Computed values

Formula & System & Functional & Remark & Height gain of the MgF$_{4}$ after 7.95 fs [angstrom] & Height gain of the MgF$_{4}$ after 15.8 fs [angstrom] & Height gain of the MgF$_{4}$ after 24.54 fs [angstrom] & Height gain of the MgF$_{4}$ after 34.27 fs [angstrom] & Height gain of the MgF$_{4}$ after 44.66 fs [angstrom] & Height gain of the MgF$_{4}$ after 57.92 fs [angstrom] \\
\hline
(100) surface of MgO, initially bare, where 11.4 O per nm² are each replaced by 2 F & recoil ejection of MgF4 from the surface, kick along the outward normal to the group MgF4 as a whole with ligands that it shared with its neighbours, which has 1 Mg-F and 7 F-Mg bonds to the surface and whose Mg lies 0.45 Å below the highest atom, 1.41 nm² cell at 0 K, one trajectory after a recoil of 23.88 eV & r²SCAN molecular dynamics & the fragment may still share charge with the slab where its flight was stopped & 0.530 & 1.02 & 1.51 & 2.02 & 2.50 & 3.07 \\